Computed values

| Compound | Symmetry | Case | Method | Remark | Result |
|---|---|---|---|---|---|
| Föppl-structure LiO | - | -1.5% axial strain along [112̄0] at fixed cross-section | r2SCAN meta-GGA | - | E_strained − E_unstrained 1.443 meV/atom; σ_uniaxial (tensile > 0) -2.878 GPa |
| Zn₄SeS₂Te | I4̄ | biaxial ε_∥ = +2%, (100) plane | PET-MAD-S 1.6 (machine-learned potential) | - | E_strained − E_unstrained 4.642 meV/atom; half-trace of the in-plane stress tensor (compression negative) 1.575 GPa |
| Mg₄K₂Cs₂SbAs₃ | I4mm | +1.5% biaxial (001) strain at constant perpendicular cell length | mBEEF | - | E_strained − E_unstrained 2.704 meV/atom; half-trace of the in-plane stress tensor (compression negative) 0.948 GPa |
| Ni₃RuSi₈ | Pm3̄m | biaxial ε_∥ = +0.8%, (001) plane | MACE-MPA-0 (machine-learned potential) | - | E_strained − E_unstrained 0.707 meV/atom; half-trace of the in-plane stress tensor (compression negative) 1.038 GPa |
| PtTiSi | F4̄3m | biaxial ε_∥ = +2%, (110) plane | r2SCAN meta-GGA | - | E_strained − E_unstrained 12.44 meV/atom; half-trace of the in-plane stress tensor (compression negative) 5.871 GPa |
| wurtzite CdS | P63mc | -1% uniaxial strain along [0001] | GGA-PBEsol | - | E_strained − E_unstrained 0.497 meV/atom; σ_uniaxial (tensile > 0) -0.642 GPa |
| half-Heusler CoTiSb | F4̄3m | under uniaxial strain of -3% in the [110] direction | PET-OMAD-S (machine-learned potential) | - | E_strained − E_unstrained 8.487 meV/atom; σ_uniaxial (tensile > 0) -5.510 GPa |
| ordered Sc₀.₅Al₀.₅N | P3m1 | biaxial ε_∥ = -1.6%, (0001) plane | MS0 | - | E_strained − E_unstrained 5.470 meV/atom; half-trace of the in-plane stress tensor (compression negative) -4.186 GPa |
| MgZn4S3Te2 | Imm2 | +2% uniaxial strain along [100], other dimensions held | r2SCAN meta-GGA | - | E_strained − E_unstrained 3.009 meV/atom; σ_uniaxial (tensile > 0) 1.994 GPa |
| Nowotny–Juza ZnLiAs | - | under uniaxial strain of +1% in the [110] direction | r2SCAN meta-GGA | - | E_strained − E_unstrained 0.611 meV/atom; σ_uniaxial (tensile > 0) 1.195 GPa |
| RuAsP | Pmn2₁ | +3% biaxial (001) strain at constant perpendicular cell length | r2SCAN meta-GGA | - | E_strained − E_unstrained 35.95 meV/atom; half-trace of the in-plane stress tensor (compression negative) 11.56 GPa |
| Ga₂Zn₃Se₆ | R3 | under uniaxial strain of +1% in the [0001] direction | GGA-PBEsol | - | E_strained − E_unstrained 0.687 meV/atom; σ_uniaxial (tensile > 0) 0.941 GPa |
| PNO | I2₁2₁2₁ | biaxial ε_∥ = -1%, (010) plane | GGA-PBEsol | - | E_strained − E_unstrained 1.546 meV/atom; half-trace of the in-plane stress tensor (compression negative) -1.799 GPa |
| MoTiS₄ | R3m | under uniaxial strain of -0.8% in the [11̄00] direction | GFN1-xTB (tight binding) | doubtful: it relaxed to a cell whose proportions differ from the given one's by over 8% | E_strained − E_unstrained 0.401 meV/atom; σ_uniaxial (tensile > 0) -0.979 GPa |
| K₄IBrCl₂F₄ | Amm2 | biaxial ε_∥ = -4.5%, (001) plane | r2SCAN meta-GGA | - | E_strained − E_unstrained 9.840 meV/atom; half-trace of the in-plane stress tensor (compression negative) -1.508 GPa |
| CuPt-ordered Ga₀.₅Al₀.₅As | R3m | biaxial ε_∥ = -0.75%, (0001) plane | GGA-PBEsol | - | E_strained − E_unstrained 1.434 meV/atom; half-trace of the in-plane stress tensor (compression negative) -1.227 GPa |
| LiSnAs | R-3m | -3% biaxial strain in the (10-10) plane | GGA-PBEsol | - | E_strained − E_unstrained 10.50 meV/atom; half-trace of the in-plane stress tensor (compression negative) -2.667 GPa |
| ordered In₀.₅Al₀.₅N | Pmn2₁ | under uniaxial strain of +1.6% in the [010] direction | r2SCAN meta-GGA | - | E_strained − E_unstrained 2.483 meV/atom; σ_uniaxial (tensile > 0) 4.031 GPa |
| BeCaBaSb₂ | Cmc2₁ | biaxial ε_∥ = -0.8%, (100) plane | PET-OMat-S (machine-learned potential) | - | E_strained − E_unstrained 0.939 meV/atom; half-trace of the in-plane stress tensor (compression negative) -0.604 GPa |
| Hf2GaC | R-3m | +1.5% uniaxial strain along [11-20] | SevenNet-l3i5 (machine-learned potential) | - | E_strained − E_unstrained 1.713 meV/atom; σ_uniaxial (tensile > 0) 2.223 GPa |
| CdI2-type SiS₂ | - | under uniaxial strain of -1% in the [112̄0] direction | r2SCAN+D3(BJ) | - | E_strained − E_unstrained 1.206 meV/atom; σ_uniaxial (tensile > 0) -2.158 GPa |
| Al2ZrO5 | Cmcm | +1% biaxial strain in the (001) plane | rigid-ion Morse (force field) | - | E_strained − E_unstrained 2.367 meV/atom; half-trace of the in-plane stress tensor (compression negative) 3.344 GPa |
| Si₅C | P6̄m2 | under uniaxial strain of -1% in the [11̄00] direction | PET-OMAD-S (machine-learned potential) | - | E_strained − E_unstrained 0.686 meV/atom; σ_uniaxial (tensile > 0) -1.390 GPa |
| hexagonal GeSb₄Te₇ | P3̄m1 | under uniaxial strain of -0.75% in the [112̄0] direction | r2SCAN+rVV10 | - | E_strained − E_unstrained 0.357 meV/atom; σ_uniaxial (tensile > 0) -0.479 GPa |
| Cu₂AgPd₃ | P3̄m1 | [112̄0], [0001] shear strain component = +1.2% | PET-OMat-S (machine-learned potential) | - | E_strained − E_unstrained 0.309 meV/atom; shear stress τ 0.547 GPa |
| chalcopyrite BeSiN2 | I-42d | +2% biaxial strain in the (110) plane | PET-MAD-S 1.6 (machine-learned potential) | - | E_strained − E_unstrained 11.88 meV/atom; half-trace of the in-plane stress tensor (compression negative) 10.88 GPa |
| Sr₂Sb₂O₂S₃ | C2/m | biaxial ε_∥ = -2.4%, (001) plane | r2SCAN+rVV10 | - | E_strained − E_unstrained 9.925 meV/atom; half-trace of the in-plane stress tensor (compression negative) -3.185 GPa |
| GeC | R3̄m | biaxial ε_∥ = -1.5%, (101̄0) plane | WC | - | E_strained − E_unstrained 8.469 meV/atom; half-trace of the in-plane stress tensor (compression negative) -6.794 GPa |
| Sr2MgZn | P4/mmm | +3.38% shear strain between [100] and [001] | PET-OMat-S (machine-learned potential) | - | E_strained − E_unstrained 2.265 meV/atom; shear stress τ 0.632 GPa |
| Ga₅PAs₃Sb | R3m | +2.25% axial strain along [112̄0] at fixed cross-section | AM05 | - | E_strained − E_unstrained 4.197 meV/atom; σ_uniaxial (tensile > 0) 2.474 GPa |
| ThCa₂S₄ | Cmmm | -4.5% axial strain along [001] at fixed cross-section | r2SCAN meta-GGA | - | E_strained − E_unstrained 19.35 meV/atom; σ_uniaxial (tensile > 0) -5.152 GPa |
| ferroelectric NbLiO₃ | - | biaxial ε_∥ = -1%, (0001) plane | GGA-PBEsol | - | E_strained − E_unstrained 1.469 meV/atom; half-trace of the in-plane stress tensor (compression negative) -2.284 GPa |